Computed values

Compound; Symmetry; System; Functional; Result
Cu2Li2TeO6; C2/m; -; r2SCAN; "root-mean-square displacement of lithium atoms along a at 298 K 0.121 Å; rms displacement of Li along the b axis at 298 K 0.167 Å; rms vibrational amplitude of lithium in the c direction at 298 K 0.112 Å; root-mean-square displacement of copper atoms along a at 298 K 0.089 Å; rms displacement of Cu along the b axis at 298 K 0.061 Å; rms vibrational amplitude of copper in the c direction at 298 K 0.113 Å"
MnFeTi(PO4)3; R3c; at 300 K; r2SCAN+U; "lattice contribution to the thermal conductivity 2.6 W/(m·K); isotope-pure lattice thermal conductivity (LTC) 2.7 W/(m·K); κ_L at 100 nm grain size 2.1 W/(m·K); lattice component of thermal diffusivity 1.2 mm²/s; volumetric specific heat at constant volume 2.21 MJ/(m³ K); heat-capacity-weighted mean anharmonic linewidth relative to frequency (%) 3.7"
AgMg2GaTe4; I-42m; holes; HSE06 + spin-orbit coupling; "Seebeck coefficient S at T = 900 K and doping concentration 1e+18 cm⁻³ 656 μV/K; Seebeck coefficient S at T = 900 K and doping concentration 1e+19 cm⁻³ 459 μV/K; Seebeck coefficient S at T = 900 K and doping concentration 1e+20 cm⁻³ 267 μV/K; Seebeck coefficient S at T = 900 K and doping concentration 1e+21 cm⁻³ 105 μV/K"
SrAsO3; P1; -; r2SCAN; "α_e 4.13; polaronic binding energy of a conduction electron 194 meV; electron effective mass including polaronic renormalisation 3.1 m_0; hole Fröhlich parameter α_h 9.59; ⟨ħω_LO⟩ 44 meV"